| compound | space group | system | functional | remark | result |
|---|---|---|---|---|---|
| Al5P2As2Sb | No. 8 | Te_P defect (site 1 of 2), on 1 of 10 sublattice sites | DFT (PBEsol) | - | substitution energy 1.19 eV |
| MgCd3Te4 | No. 8 | - | r2SCAN meta-GGA | - | atomic volume 34.9 Å³ per atom |
| Cd4Te2SSe | No. 8 | - | LAK | doubtful: it includes the strain energy of another functional's geometry | enthalpy of mixing ΔH_mix from the Cm end members Cd4S3Se and Cd4Te3Se 22.69 meV per atom |
| LaAgF4 | No. 123 | (101) slab, 13.2 Å slab | r2SCAN+D3(BJ) | - | computed direct gap Eg,dir 3.339 eV |
| LiSb3O8 | No. 14 | V_Li^0 defect, 48-site supercell, all Δμ = 0 relative to the elemental phases | MACE-MPA-0 (machine-learned potential) | - | formation enthalpy 5.28 eV |
| Y4AuCu2Zn | No. 166 | Li_Au defect, on 1 of 4 sublattice sites | DFT (PBEsol) | - | substitution energy 1.93 eV |
| Zn7S4Se3 | No. 160 | P_S defect (site 1 of 4), P doping level: 25% | PBEsol+U | doubtful | net spin magnetization integrated over the cell 0.060 Bohr magnetons; largest single-site spin moment (m_max) 0.024 Bohr magnetons |
| TiSn2TaS8 | No. 10 | - | rev-vdW-DF2 | - | atomic volume 21.5 Å³ per atom |
| MoCu | No. 123 | (110) slab, 9.1 Å slab | PET-OMAD-S (machine-learned potential) | - | specific surface energy 2.51 J m-2 |
| Mg4Ag5Bi | P4/mmm | - | HSE06 hybrid DFT | doubtful | DOS near EF (about ±0.4 eV) 0.227 states/eV per atom |
| Sc4IrPt2Zn | No. 166 | - | HSE06 hybrid DFT | - | DOS near EF (about ±0.4 eV) 0.374 states/eV per atom |
| FrKI2 | R-3m | - | HSE06 hybrid DFT | - | atomic volume 53.8 Å³ per atom |
| Nb4InC2P | No. 187 | Cl_P defect, on 1 of 4 sublattice sites | SOGGA | - | DOS near EF (about ±0.4 eV) 0.402 states/eV per atom |
| Ni5In3 | No. 65 | - | r2SCAN meta-GGA | - | DOS near EF (about ±0.4 eV) 0.559 states/eV per atom |
| Ta6NbMo | No. 65 | W_Mo defect, on 1 of 4 sublattice sites | DFT (PBEsol) | - | DOS near EF (about ±0.4 eV) 1.221 states/eV per atom |
| Cu2Al | No. 63 | - | r2SCAN meta-GGA | - | atomic volume 12.3 Å³ per atom |
| Sc4C2SbTe | No. 187 | Te_Sc^0 defect (site 1 of 2), 32-site supercell, all Δμ = 0 relative to the elemental phases | r2SCAN meta-GGA | - | formation enthalpy 4.57 eV |
| CdHg2Zn3S6 | No. 156 | V_S^0 defect (next to 1 Hg and 3 Zn), simulation box of 48 atoms | HSE06 hybrid DFT | - | computed max. energy gap near EF 1.580 eV; computed HOMO-LUMO gap 1.580 eV |
| V8O | P42/mnm | - | LDA+U | - | DOS near EF (about ±0.4 eV) 0.933 states/eV per atom |
| La2AgCu | P4/mmm | (110) surface, 7.9 Å film | r2SCAN meta-GGA | - | specific surface energy 0.86 J m-2 |
| Ag10FeCu5 | No. 107 | far configuration | r2SCAN meta-GGA | - | lattice constant a 5.721 Å; unit-cell edge length c 29.80 Å; minimum Fe–Fe separation 7.112 Å |
| tin arsenide | - | two-dimensional (2D) nanosheet | HISS | - | CBM depth below vacuum 3.93 eV |
| MnGaGe | No. 129 | Hg_Ga defect, on 1 of 8 sublattice sites | HISS | - | DOS near EF (about ±0.4 eV) 0.242 states/eV per atom; spin polarization around the Fermi energy 9.51 %; net spin magnetization integrated over the cell 32.76 Bohr magnetons; largest single-site spin moment (m_max) 4.348 Bohr magnetons |
| CaGaAl2 | No. 62 | (001) slab, 5.6 Å slab | TM | - | computed VBM–CBM gap 0.00 eV |